Simulation summary

Crystal  Symmetry  Functional  Remark  Energy of mixing from FrAg2CuTe2 and FrAg2CuS2 in the C2/m structure [meV/atom]
Fr<sub>2</sub>Ag<sub>4</sub>Cu<sub>2</sub>Te<sub>3</sub>S  #8  hybrid DFT (HSE06)  doubtful: it relaxed to a cell whose proportions differ from the given one's by over 8%  5.048